Computed values

Formula; Method; Remark; Result
fluorine substituting for oxygen in amorphous Ga2O3; DD-PBE0; "a learned potential made the glass; not checked against measurements"; standard deviation over sites of the transition level (+1/-1) 0.18 eV
substitutional H on an O site in amorphous indium antimony oxide (In/Sb = 5/1); HSE06 (relaxed in HSE06); "a learned potential made the glass; not checked against measurements; the RPA puts such levels lower in energy; some of its traps are shallow in r2SCAN, and may ionise in a larger cell"; "standard deviation over sites of the transition level (+1/-1) 0.11 eV; standard deviation over sites of the transition level (+1/-1, after any downhill hop at each charge) 0.17 eV"
an O vacancy in amorphous In-La oxide (In:La = 5:1); hybrid DFT (HSE06); "a learned potential made the glass; not checked against measurements; the RPA puts such levels lower in energy; some of its traps are shallow in r2SCAN, and may ionise in a larger cell; at some sites another trap is over 1 eV lower"; "standard deviation over sites of the transition level (+2/0) 0.46 eV; standard deviation over sites of the transition level (+2/0, after any downhill hop at each charge) 0.47 eV; standard deviation over sites of the transition level (+2/0, with both charges kept at one site) 0.49 eV"
chlorine substituting for oxygen in amorphous indium zinc oxide with In:Zn = 1:1; HSE06 (relaxed in HSE06); "a learned potential made the glass; not checked against measurements; some sites trap no further electrons; some of its traps are shallow in r2SCAN, and may ionise in a larger cell"; standard deviation over sites of the transition level (+1/-1) 0.25 eV